DFT results

formula & space group & method & largest local d moment surviving at long times in the paramagnet [Bohr magnetons] & highest instantaneous on-site magnetic moment of the d electrons [Bohr magnetons] & quasiparticle mass enhancement 1/Z \\
\hline
FeP & I4/mmm & PBEsol+DMFT & 1.058 & 1.974 & 2.284 \\